Computed values

TiTa4Hf5 (P4/mmm); PET-OMat-S (machine-learned potential); volume: 20.1 Å^3/atom
EuCoRh4P2 (Immm); DFT (PBEsol); volume: 14.5 Å^3/atom